DFT results

RbTiPO$_{5}$ [Pna2$_{1}$], at 10 GPa; HSE (remark: doubtful); hole mass (harmonic mean over directions) 1.703 m_e
C$_{10}$H$_{10}$Cl$_{2}$HgN$_{6}$O$_{2}$ [P$\bar{1}$]; HSE06+D3(BJ) (remark: doubtful); hole mass (harmonic mean over directions) 2.013 m_e
ordered In$_{0.6}$Al$_{0.3}$Ga$_{0.1}$P [Pm], -3% biaxial strain in the (100) plane; r²SCAN; hole mass (harmonic mean over directions) 0.270 m_e; energy relative to the unstrained cell 22.25 meV/atom; mean in-plane stress, positive in tension -5.174 GPa
BaAl$_{2}$ZrO$_{6}$ (barium aluminum zirconium oxide) [P4/mmm]; mBJ; hole mass (harmonic mean over directions) 2.474 m_e
C6H8O4 [P1], at 4 GPa; r2SCAN+D3(BJ) (remark: doubtful); hole mass (harmonic mean over directions) 4.328 m_e
AgZnAsO4 [I-4]; PBEsol+D3(BJ) (remark: doubtful); hole mass (harmonic mean over directions) 2.202 m_e
GaBN$_{2}$ [P$\bar{4}$m2], +1% uniaxial strain along [110]; HSE (remark: doubtful: the result may have an error that comes from the set-up or the analysis); hole mass (harmonic mean over directions) 0.566 m_e
CuGaSi$_{2}$O$_{6}$ [R3]; r²SCAN (remark: doubtful); hole mass (harmonic mean over directions) 4.572 m_e